Formula & Space group & Functional & Average volume per atom [A^3/atom] \\
\hline
ordered Sr$_{0.6}$Ca$_{0.4}$O & Cmmm, #65 & r²SCAN & 16.5 \\